Cu3MnRhO5 (#10) by PBE+U -> volume 12 Å^3/atom
Lu2ScAlO6 (#123) by PBE0 -> calculated min. direct gap 4.943 eV
GaAlNSb (#25) by r2SCAN -> near-Fermi-level density of states (DOS, window half-width ≈ 0.2 eV) 0.285 states/eV per atom, average band velocity magnitude at EF 7.701 10⁵ m/s
ordered Cd0.5Hg0.5Se (#115), at 4 GPa by SevenNet-0 (machine-learned potential) -> volume 28 Å^3/atom